When Be on Si's site next to interstitial F in 4H-SiC [P63mc] (4H polytype, charge 0, spin 1/2, on the hexagonal site of Si, about Cs symmetry) is calculated with DD-PBE0 on HSE06 geometries, the N↑ − N↓ summed over all Be atoms is 0.04 electrons, the N↑ − N↓ summed over all C atoms is 0.88 electrons, the N↑ − N↓ summed over all F atoms is 0.03 electrons and the N↑ − N↓ summed over all Si atoms is 0.05 electrons.